Simulation summary

Task: estimate the r²SCAN+D3(BJ) result for the (100) surface plane of tetragonal AgTi₂ [I4/mmm] (4.4 Å film).
Answer: work function Φ 3.70 eV

Task: estimate the r2SCAN result for the (010) surface plane of orthorhombic Cu₂S₃Sn [Imm2] (22.8 Å film).
Answer: work function Φ 4.84 eV